At the vdW-DF2 level, Bi3SbTe6 (space group Cm) shows an energy of mixing from Sb2Te3 and Bi2Te3 in the P-3m1 structure of 0.502 meV/atom.
According to HSE06+D3(BJ), monoclinic BiSb3Te6 (space group Cm) (remark: doubtful: it includes the strain energy of another functional's geometry) has an energy of mixing from Sb2Te3 and Bi2Te3 in the P-3m1 structure of 1.552 meV/atom.